First-principles data

Formula & System & Functional & Remark & Stable charge from the valence band maximum to the conduction band minimum of In₀.₅Ga₀.₅As [e] \\
\hline
As dangling bond (backed by one Al, one Ga and one In) with added Cl near the interface of Al₂O₃ on As-terminated In₀.₅Ga₀.₅As(001) & 1.1 Å below the upper Al₂O₃/As-terminated In₀.₅Ga₀.₅As(001) interface (interface 1), in the In₀.₅Ga₀.₅As & HSE06 hybrid DFT & one site in one model; shallow levels aren't counted; a lower structure may be missing; the passivant doesn't stay bonded at the defect; the defect moves or rebonds away from this site & 0.00 \\